Task: estimate the DFT-HSE06 result for Pt at the Pd position in hexagonal La2PdAs2 (space group P63/mmc, #194) (1 out of 6).
Answer: substitutional energy -0.07 eV

Q: What does HSE06+D3 give for triclinic Ti2PdS6 (space group P-1, #2)?
A: The atomic volume is 19.2 Å³/atom.

Task: estimate the DFT-PBEsol result for Ti at the Nb position (8-fold site) in orthorhombic NaNb3O8 (space group Ibam, #72) (1 out of 6).
Answer: substitutional energy 1.79 eV

Q: What does DFT-PBEsol give for orthorhombic ordered K0.5Li0.5CuCl2 (001) (space group I222, #23) (12.0 Å thin film)?
A: The surface energy per unit area is 0.10 J/m2.

Q: What does DFT (LDA) give for a neutral S vacancy in SnPt2SSe5 (space group P3m1) (36-atom cell, from the pure elements) (remark: doubtful: it includes the strain energy of another functional's geometry)?
A: The formation energy is 2.13 eV.

Task: estimate the DFT-HSE06 result for YSc4Hf (space group Amm2).
Answer: calculated band gap 0.00 eV

Q: What does DFT (LDA) give for monoclinic Ti2CoCu3Al2 (space group Pm, #6)?
A: The electronic DOS in a window of about ±0.4 eV centered on the Fermi energy is 0.716 states/eV per atom.

Q: What does DFT-PBEsol give for orthorhombic Al5NP3As (space group Imm2, #44)?
A: The softest optical mode frequency at q = 0 (negative if unstable) is 80.39 1/cm.